{"compound": "CaNi2As2", "space_group": "I4/mmm", "system": "(100) surface, 4.1 Å film", "method": "GGA-PBE", "work function [eV]": 4.7}